Crystal	Symmetry	Case	Theory	Remark	Defect formation energy [eV]
monoclinic ScNbO4	No. 4	neutral point defect O_i, 24-atom supercell, elemental reference states	DFT-r2SCAN	doubtful: it includes the strain energy of another functional's geometry	0.24
B2 NiAl	-	neutral point defect v_Ni, 32-atom supercell, Al-rich conditions	DFT-r2SCAN	-	-0.19
Mg2CdZnO4	P4/mmm	neutral Cd-on-Zn antisite, 32-atom cell, from the pure elements	PBE+D3	doubtful: it includes the strain energy of another functional's geometry	0.80
Ca4Al6O12S	I-43m	neutral Al vacancy, 46-atom cell, from the pure elements	PET-OMat-S (machine-learned potential)	-	12.36
rhombohedral Sc2InAlO6	No. 146	neutral point defect In_Sc (site 1 of 2), 40-atom supercell, elemental reference states	MACE-MPA-0+D3(BJ) (machine-learned potential)	-	4.97
monoclinic GeSiS2Se2	No. 5	neutral point defect Ge_Si, 30-atom supercell, elemental reference states	PET-OMAD-S (machine-learned potential)	-	0.79
monoclinic Hf6Al2CN	No. 12	neutral point defect v_Al, 30-atom supercell, elemental reference states	r2SCAN+D3(BJ)	doubtful: it includes the strain energy of another functional's geometry	3.23
rhombohedral BaSr2P2O8	No. 166	neutral point defect v_P, 26-atom supercell, elemental reference states	PET-OMat-S (machine-learned potential)	-	12.87